TASK on r²SCAN geometries predicts that InGaZnO4 (R3m) with Nb on 6.25% of the Ga sites (7.7×10²⁰ cm⁻³) (crystal with Ga and Zn in separate layers, periodic array of neutral dopants, at the undoped r2SCAN lattice, site symmetry m, no spin-orbit coupling) (remark: the same calculation in HSE06 missed its lab check; another form is close in energy, and other methods may prefer it) has a computed change in the gap between the host-like VBM and CBM on doping of 0.033 eV. optB88-vdW//rev-vdW-DF2 predicts that the reaction Rh(C2H4)2(acac)(g) + 9/2 CH3CH(CH3)OH(g) → Rh(s) + Hacac(g) + 9/2 CH3C(CH3)O(g) + 4 CH4(g) (Hacac: acetylacetone (enol), acac: acetylacetonate) (remark: this method missed its lab check, putting depositions too far uphill) has an E_elec(products) − E_elec(reactants) of -1.50 eV, a Gibbs reaction energy at 200 °C, all gases at 1 bar each of -5.13 eV, a Gibbs reaction energy at 300 °C, all gases at 1 bar each of -5.78 eV and a Gibbs reaction energy at 400 °C, all gases at 1 bar each of -6.42 eV.